Simulation summary

Formula, Space group, System, Theory, Remark, "Distance from the Ga atom to its nearest neighbour, F (charge +1) [Å]", Displacement of the Ga atom from the lattice site (charge +1) [Å], "Distance from the Ga atom to its nearest neighbour, F (charge 0) [Å]", Displacement of the Ga atom from the lattice site (charge 0) [Å], "Distance from the Ga atom to its nearest neighbour, F (charge -2) [Å]", Displacement of the Ga atom from the lattice site (charge -2) [Å]
α-AlF₃, R-3c, Ga-for-Al substitution (GaAl), DD-RSH-CAM, this charge state isn't settled, 1.76, 0.29, 1.84, 0.00, 1.99, 0.72